Computed values

Crystal; System; Functional; Remark; Result
OH-terminated amorphous SiO2 (4.1 OH nm⁻²); reaction O-H* + WF6 → O-WF5* + HF, 1.45 nm² of surface per supercell; r²SCAN+rVV10; "this method missed its lab check on barriers; one patch of a glass that a learned potential made; the slab has a lower form"; "surface reaction barrier starting from the adsorbed state 0.52 eV; E_TS − E(separated reactants) -0.05 eV"
Ge(001) surface with a 2×1 surface unit cell and Cl termination; reaction GeH2(g) + Cl* → GeH2Cl* (insertion in a surface bond) at a surface Ge atom, slab model with a 2.56 nm² lateral cell; r²SCAN+rVV10; "not checked against measurements; a barrierless path may exist; a lower path may exist"; "barrier height referenced to the adsorbed state 0.02 eV; saddle-point energy relative to the separated reactants -0.71 eV; backward reaction barrier 1.67 eV; ΔE‡_overall, largest rise from any state to a subsequent one 0.02 eV"
Si(111) with a single hydrogen atom chemisorbed on each first-layer silicon atom; etch step (*Si)SiH(OH)2 + HCl(g) → *SiH + SiHCl(OH)2(g) (HCl breaking the last Si-Si back bond), simulation box with 1.15 nm² in-plane area; RPBE//r²SCAN+rVV10; r2SCAN+rVV10 missed its lab check on barriers; "E_act (adsorbed reactants → TS) 1.50 eV; relative TS energy (separated reactants = 0) 1.44 eV; reverse barrier from the adsorbed products 2.44 eV"
H-precovered 4H-SiC(000-1) surface with bilayer steps, bare only where the reaction needs open sites; "reaction AlCl3(g) → AlCl2* + Cl* (dissociative adsorption; AlCl2 goes to the Si atom and Cl to the C atom) at an atom of a step's edge and a top atom bonded to it (bare Si and bare C), slab model with a 2.62 nm² lateral cell"; rev-vdW-DF2//r²SCAN+rVV10; r2SCAN+rVV10 missed its lab check on barriers; "barrier height referenced to the adsorbed state 2.75 eV; saddle-point energy relative to the separated reactants -0.37 eV; backward reaction barrier 0.69 eV"
Si0.5Ge0.5(100)-(2×1) with one H per dimer atom; "etch step (*Si)GeH3 + H(g) → *Si• + GeH4(g) (H• breaking the last Ge-Si back bond, from the Ge side; once the site has reacted with 2 H2), Ge site with initial d(Ge–H) = 1.53, 1.53, 1.54 Å and d(Ge–Si) = 2.39 Å, 1.22 nm² supercell"; r²SCAN+rVV10; "this method missed its lab check on barriers; no saddle was found; one random arrangement of the alloy; semilocal DFT tends to lower or remove radicals' barriers"; "activation energy from the initial state 0.00 eV; highest overall barrier between any state and a later state, with the desorption step counted 0.25 eV"
wurtzite CoO(0001) with 5.7 bridging OH per nm² (a model of cobalt's native oxide); reaction O-H* + HfCl4 → O-HfCl3* + HCl, 1.40 nm² cell; r²SCAN+rVV10; "this method missed its lab check on barriers; includes a rearrangement of the surface; other bonds change too; the products lie above the transition state; the saddle covers only an earlier part of the step; the saddle covers only part of the step"; surface reaction barrier starting from the adsorbed state 0.53 eV
OH-terminated amorphous Al2O3 (7.2 OH nm⁻²); "reaction C3H9OSi* + H* → C3H10OSi at a full inhibitor layer of hexamethyldisilazane (bound by SiMe3(NHSiMe3) + H* → SiC3H9* + SiC3H11N; 2.7 per nm²), 1.11 nm² of surface per supercell"; HSE06-D3(BJ)//r²SCAN+rVV10; "r2SCAN+rVV10 missed its lab check on layers' densities and losses; one patch of a glass that a learned potential made; the slab has a lower form"; "energy barrier 0.49 eV; reaction energy ΔE, products in the adsorbed state 0.35 eV; ΔE_rxn to the separated products 1.53 eV; desorption energy of the gaseous by-product 1.18 eV"
(0001) face of beta-Si3N4 carrying 6.0 OH and 6.0 NH groups per square nanometer; etch step (*N)2(*NH)Si(OH) + HCl(g) → (*N)2(*NH)SiCl + H2O(g) (HCl replacing OH), simulation box with 1.50 nm² in-plane area; rev-vdW-DF2//r²SCAN+rVV10; "r2SCAN+rVV10 missed its lab check on barriers; a lower path may exist; the surface is metastable, as it has a lower form"; "E_act (adsorbed reactants → TS) 1.75 eV; relative TS energy (separated reactants = 0) 1.42 eV; reverse barrier from the adsorbed products 1.54 eV"